DFT results

According to LDA, a (110) film of KNa2Sb (about 8 Å thick) has a calculated bandgap of 0.2 eV.
According to r2SCAN, the (10-11) face of Hf<sub>3</sub>N<sub>4</sub> [R-3m] (thickness t = 14.6 Å) has a calculated bandgap of 1.3 eV. As measured, bulk Hf3N4 (cubic (c-Hf3N4), I-43d) has a band gap of 1.8 eV.
At the HSE06 level, Rh2CuAl [Fm-3m] shows a calculated bandgap of 0.0 eV.
At the SOGGA11-X level, Rb<sub>2</sub>InBiCl<sub>6</sub> [R3] shows a calculated bandgap of 4.5 eV.